Calculations on GeSiO4 (P2/c) (+2% biaxial strain in the (001) plane, other dimensions held) with PBE yield an average electron effective mass of 0.28 m_0.